Formula; Symmetry; Case; Method; Remark; Result
cubic CuPdP; F-43m; -; SCAN; -; "near-Fermi-level density of states (DOS, window half-width ≈ 0.2 eV) 0.472 states/eV per atom; ⟨vF⟩ 8.154 10⁵ m/s"
Cd3Hg3SeTe5; Pmm2; -; PBE0; -; computed energy band gap 1.14 eV
orthorhombic VPd; Pmma; +1.5% [100] uniaxial strain; HSE12; -; volume per atom 13.8 Å³/atom
tetragonal ScZrBi; I4/mmm; -; AM05; -; near-Fermi-level density of states (DOS, window half-width ≈ 0.2 eV) 0.995 states/eV per atom
trigonal Sr2MgTe3; P-3m1; -; PBEsol; -; E_form -1.41 eV/atom
tetragonal Mo5PtAl2; P-4m2; at the lattice parameters of Mo5CuAl2; HSE06; -; computed energy band gap 0.00 eV
MAX-phase V2CGe; -; under 3 GPa; WC; -; near-Fermi-level density of states (DOS, window half-width ≈ 0.2 eV) 0.663 states/eV per atom
orthorhombic Li2H4O2BrI; Pmm2; -0.5% [001] uniaxial strain; r2SCAN+D3(BJ); without LO-TO splitting; highest Γ-point phonon frequency 3573 cm-1
orthorhombic Y2PdSn; Amm2; -; MACE-MPA-0 (machine-learned potential); -; bulk modulus K 61 GPa
cubic Ta2RuRh; Fm-3m; -; r2SCAN; -; volume per atom 15.9 Å³/atom
monoclinic Ba2OBrI; C2/m; -; r2SCAN; -; volume per atom 39.1 Å³/atom
Nb2Pd; Fmmm; +1% biaxial strain in the (100) plane; r2SCAN; without LO-TO splitting; highest Γ-point phonon frequency 220 cm-1
Al4P2AsSb; Pmm2; at 0.5 GPa; r2SCAN; -; "lowest q = 0 optical phonon frequency ν_opt (minus sign if imaginary) 76.01 cm-1; directionally averaged lattice thermal conductivity κL at 300 K 39.75 W/m·K; average lattice thermal conductivity of the isotopically pure crystal at 300 K 40.42 W/m·K"
β-InSe; P6_3/mmc; -1% [1-100] uniaxial strain; PET-OMat-S+D3(BJ) (machine-learned potential); -; "strain energy Es 0.458 meV per atom; tension-positive uniaxial stress -0.503 GPa"
chalcopyrite MgSnAs2; I-42d; -; HSE06; -; computed energy band gap 1.27 eV
hexagonal ScZrN; P-6m2; -; PET-MAD-S 1.6 (machine-learned potential); without LO-TO splitting; highest Γ-point phonon frequency 544 cm-1